## low-density a-InGaZnO4 (ρ = 5.53 g/cm³), O atom (bonded to 1 In, 1 Ga and 1 Zn; 2.62 Å from the defect) at an O vacancy holding two H (charge 0; as two H on metals; the missing O was bonded to 2 In and 1 Zn; nearest metals In at 2.0 Å, Zn at 2.1 Å, In at 2.1 Å, Zn at 3.6 Å and Zn at 3.6 Å)
LAK on r²SCAN geometries results
remark: such values missed their lab check; a learned potential made the glass
NQCC C_Q for ¹⁷O: 3.89 MHz